First-principles data

Within rev-vdW-DF2, the cyclic adsorbate cyclo[C(CH₂CH₂)CH(O)CHCHCHCH] on a Ru(101̄5) slab is found to have a net Bader charge on the adsorbate of -1.03 e, a work function change on adsorption (one adsorbate per 1.35 nm²) of -0.54 eV and a highest harmonic wavenumber of the adsorbate of 3089 cm-1.

the SiH₃ adsorbate on Mo(321) was studied in rev-vdW-DF2, where its net Bader charge on the adsorbate equals -0.60 e, its work function change on adsorption (one adsorbate per 1.11 nm²) equals 0.08 eV and its highest harmonic wavenumber of the adsorbate equals 2054 cm-1.

Within r2SCAN+rVV10, EtI adsorbed on α-cristobalite SiO2(101) with 2.4 OSiMe3 and 2.4 OH per nm² (molecular adsorbate, areal density 0.61 nm⁻²) (remark: one of several forms of this termination) is found to have a net Bader charge on the adsorbate of 0.01 e and a vacuum level shift on adsorption of 0.24 eV.